Computed values

Formula  Space group  Method  Result
Ca5Ag4Ga  P4/mmm  r²SCAN  imaginary part of the dielectric constant due to interband transitions at 3 eV 5.0; imaginary part of the dielectric constant due to interband transitions at 5 eV 3.4
Ca₂Pt₇GaAs₃  I4̄m2  r²SCAN  imaginary part of the dielectric constant due to interband transitions at 3 eV 12; imaginary part of the dielectric constant due to interband transitions at 5 eV 7.3
CaZr₄S₈  R3̄m  r²SCAN  imaginary part of the dielectric constant due to interband transitions at 0.5 eV 7.1; imaginary part of the dielectric constant due to interband transitions at 0.75 eV 1.1; imaginary part of the dielectric constant due to interband transitions at 1 eV 0.21; imaginary part of the dielectric constant due to interband transitions at 1.25 eV 0.05; imaginary part of the dielectric constant due to interband transitions at 1.5 eV 0.07; imaginary part of the dielectric constant due to interband transitions at 2 eV 0.13
Au2AgGe  P4/mmm  r²SCAN  imaginary part of the dielectric constant due to interband transitions at 0.5 eV 28; imaginary part of the dielectric constant due to interband transitions at 0.75 eV 39; imaginary part of the dielectric constant due to interband transitions at 1 eV 48; imaginary part of the dielectric constant due to interband transitions at 1.25 eV 45; imaginary part of the dielectric constant due to interband transitions at 1.5 eV 25; imaginary part of the dielectric constant due to interband transitions at 2 eV 20
NiAs-type titanium(II) selenide  -  r²SCAN  imaginary part of the dielectric constant due to interband transitions at 3 eV 6.6; imaginary part of the dielectric constant due to interband transitions at 5 eV 6.3
TbPtGe  Pnma  r²SCAN  imaginary part of the dielectric constant due to interband transitions at 3 eV 12; imaginary part of the dielectric constant due to interband transitions at 5 eV 10
Ba₂Au₅In₃  P4̄m2  r²SCAN  imaginary part of the dielectric constant due to interband transitions at 0.5 eV 35; imaginary part of the dielectric constant due to interband transitions at 0.75 eV 37; imaginary part of the dielectric constant due to interband transitions at 1 eV 39; imaginary part of the dielectric constant due to interband transitions at 1.25 eV 29; imaginary part of the dielectric constant due to interband transitions at 1.5 eV 25; imaginary part of the dielectric constant due to interband transitions at 2 eV 15
Mo4GaGeC2  P-6m2  r²SCAN  imaginary part of the dielectric constant due to interband transitions at 0.5 eV 60; imaginary part of the dielectric constant due to interband transitions at 0.75 eV 40; imaginary part of the dielectric constant due to interband transitions at 1 eV 32; imaginary part of the dielectric constant due to interband transitions at 1.25 eV 28; imaginary part of the dielectric constant due to interband transitions at 1.5 eV 36; imaginary part of the dielectric constant due to interband transitions at 2 eV 20